{"formula": "C18H18ClN3O4", "sg": "P1", "xc": "r2SCAN+rVV10 shifted to the HSE06 gap", "long-wavelength limit of the optical refractive index n∞": 1.76, "high-frequency dielectric constant": 3.10, "index of refraction at 589 nm": 1.81, "birefringence in the long-wavelength limit": 0.275, "Δn(589 nm)": 0.332, "Abbe number": 19}
{"formula": "CuBe2GaSe4", "sg": "I-42m", "xc": "r2SCAN shifted to the HSE06 gap", "long-wavelength limit of the optical refractive index n∞": 2.54, "high-frequency dielectric constant": 6.46, "index of refraction at 589 nm": 2.70, "birefringence in the long-wavelength limit": 0.014, "Δn(589 nm)": 0.006, "Abbe number": 11}
{"formula": "Cs2ZnO2", "sg": "P21/c", "xc": "r2SCAN shifted to the HSE06 gap", "long-wavelength limit of the optical refractive index n∞": 1.82, "high-frequency dielectric constant": 3.32, "index of refraction at 589 nm": 1.87, "birefringence in the long-wavelength limit": 0.030, "Δn(589 nm)": 0.032, "Abbe number": 21}
{"formula": "CuMgCl4", "sg": "P2_1/c", "xc": "r2SCAN+rVV10 shifted to the HSE06 gap", "long-wavelength limit of the optical refractive index n∞": 1.86, "high-frequency dielectric constant": 3.44, "index of refraction at 589 nm": 1.93, "birefringence in the long-wavelength limit": 0.082, "Δn(589 nm)": 0.094, "Abbe number": 10}